formula, system, method, remark, "log10 of the permeability in mol/(m s Pa) (that cell's, dilute gas, 200 °C)", "log10 of the permeability in mol/(m s Pa) (that cell's, dilute gas, 400 °C)", "log10 of the permeability in mol/(m s Pa) (that cell's, dilute gas, 900 °C)"
"amorphous SiO2 of ordinary density, built by bond switching", "one CO2 molecule, at one cell's bottleneck, in a ring of 8 Si and 8 O atoms, centred 2.42 Å from the nearest atom of the undisturbed glass, closest contact O to O 2.63 Å", transition-state theory on r2SCAN+rVV10, not checked against measurements; the glass is a bond-switching model; uncertain by an order of magnitude or more; a real film may be far more permeable, -16.7, -16.3, -15.7